Simulation summary

Task: estimate the r2SCAN+rVV10 result for one H2 molecule in Si32P4O74 supercell representing PSG with Si/P = 8 (at one cell's lowest site, centred 3.06 Å from the nearest atom of the undisturbed glass, closest contact H to O 2.70 Å) (remark: not checked against measurements; the glass is a bond-switching model).
Answer: incorporation energy E_inc (free-gas reference, negative means bound) -0.13 eV and change in zero-point energy on dissolution 0.06 eV